DFT results

We ran optB88-vdW on rev-vdW-DF2 geometries on an ordered monolayer of the thiol C12H23F3S (R-SH → RS* + ½ H2, R = 12,12,12-trifluorododecyl) on clean Al(111) (3.63 molecules/nm², 1 per cell) (remark: not checked against measurements; a thicker slab binds a little more weakly) and found that its reaction energy per molecule (from the uncoated surface and the gas, negative if favourable) is -2.70 eV.
We ran rev-vdW-DF2 on an ordered monolayer of the sulfonic acid C10H5F17O3S (R-SO3H → RSO3* + H*, R = 1H,1H,2H,2H-perfluorodecyl, H* on a surface anion) on TiO2 (anatase, (101) surface, no adsorbates) (2.07 molecules/nm², 2 per cell) (remark: not checked against measurements) and found that its reaction energy per molecule (from the uncoated surface and the gas, negative if favourable) is -2.38 eV and its reaction energy per area (from the uncoated surface and the gas, negative if favourable) is -4.9 eV/nm².